## trigonal NaMgBiI6 (space group P312, #149)
AM05 results
remark: doubtful
direction-averaged hole mass mh (harmonic mean): 1.217 mₑ

## K2NiF4-type Rb2ZnF4 (space group I4/mmm)
BLYP results
remark: doubtful
direction-averaged hole mass mh (harmonic mean): 2.224 mₑ

## monoclinic La2YIn3Se6 (space group C2/m, #12)
SCAN results
direction-averaged hole mass mh (harmonic mean): 0.283 mₑ

## trigonal PbCd3SSe3 (space group P3m1, #156)
DFT-PBEsol results
direction-averaged hole mass mh (harmonic mean): 0.733 mₑ

## Pb2HfSnO6 (space group P4/mmm)
DFT-PBEsol results
remark: doubtful
direction-averaged hole mass mh (harmonic mean): 1.622 mₑ

## trigonal SiC (space group P3m1, #156), (11-20) plane strained biaxially by -2%
DFT-PBEsol results
direction-averaged hole mass mh (harmonic mean): 0.568 mₑ
elastic strain energy: 14.65 meV per atom
mean in-plane normal stress in the tension-positive convention: -11.62 GPa
experiment: unstrained SiC (6H, P63mc): hole mass 1 m_e (single overall value)

## orthorhombic Ga2SeTe2 (space group Imm2, #44)
DFT-PBEsol results
remark: doubtful
direction-averaged hole mass mh (harmonic mean): 0.282 mₑ

## hexagonal CHI3 (space group P63, #173), pressure: 3 GPa
r²SCAN+D3(BJ) results
direction-averaged hole mass mh (harmonic mean): 0.602 mₑ

## Pb2Zn6Se4Te3S (space group Fmm2)
DFT-PBEsol results
direction-averaged hole mass mh (harmonic mean): 0.878 mₑ

## tetragonal NaHg2GaS4 (space group I-42m, #121)
DFT-PBEsol results
direction-averaged hole mass mh (harmonic mean): 0.329 mₑ

## triclinic C4H5NO4S (space group P-1, #2), (100) plane strained biaxially by +1%
rVV10 results
direction-averaged hole mass mh (harmonic mean): 4.307 mₑ
elastic strain energy: 0.060 meV per atom
mean in-plane normal stress in the tension-positive convention: 0.107 GPa

## hexagonal YAuO2 (space group P63/mmc, #194), under uniaxial strain of +1.5% in the [11-20] direction
DFT-PBEsol results
remark: doubtful
direction-averaged hole mass mh (harmonic mean): 0.766 mₑ